First-principles data

ScNi$_{12}$B$_6$ (R$\bar{3}$m)
functional: DFT-r2SCAN
average Bader volume per Sc atom: 11.7 Å³
average Bader volume per Ni atom: 10.5 Å³
average Bader volume per B atom: 7.8 Å³

CuAm$_2$(SO$_4$)$_2$(TeO$_3$)$_2$ (P$\bar{1}$)
functional: r2SCAN+U
average Bader volume per Cu atom: 9.0 Å³
average Bader volume per Am atom: 17.5 Å³
average Bader volume per Te atom: 18.3 Å³
average Bader volume per S atom: 3.6 Å³
average Bader volume per O atom: 14.9 Å³

Ta$_2$Nb$_4$C$_3$As$_3$ (C2/c)
functional: DFT-r2SCAN
average Bader volume per Ta atom: 12.5 Å³
average Bader volume per Nb atom: 12.5 Å³
average Bader volume per C atom: 11.9 Å³
average Bader volume per As atom: 20.4 Å³

LaMgAgGa (F$\bar{4}$3m)
functional: DFT-r2SCAN
average Bader volume per La atom: 22.8 Å³
average Bader volume per Mg atom: 8.1 Å³
average Bader volume per Ag atom: 29.8 Å³
average Bader volume per Ga atom: 31.4 Å³